[r²SCAN+rVV10] hydroxylated β-Ga2O3(010) surface with 5.8 terminal and 5.8 bridging OH groups per nm², surface O atom (bonded to 2 Ga, and to Al of the adsorbate; 1.8 Å below the adsorbate-free surface's top heavy atom) beside the adsorbed product of the step O-H* + AlCl3 → O-AlCl2* + HCl, coverage 0.73 per nm² (remark: the product may have lower forms): length of the shortest oxygen–gallium bond = 1.81 Å, length of the longest oxygen–gallium bond = 1.93 Å, O(surface)-Al(adsorbate) bond distance = 1.82 Å